According to DFT-HSE06, the (11-20) surface plane of AsGa$_3$In$_2$Sb$_4$ in R3m, #160 (8.8 Å thick) has an electron affinity of 3.68 eV.
At the PET-OMAD-S+D3(BJ) (machine-learned potential) level, the (100) surface plane of Cs$_2$AuBr$_7$ (cesium gold bromide) in I4/mmm, #139 (8.0 Å thick) shows a surface energy γ of 0.22 J m⁻².